Simulation summary

compound & case & theory & shortest Cr–C interatomic distance [Å] \\
\hline
gaseous Cr(CO)5(OH2)⁻ & doublet, in loosely held pieces, anion of: aquapentacarbonylchromium & ωB97X-D3(BJ) & 1.815 \\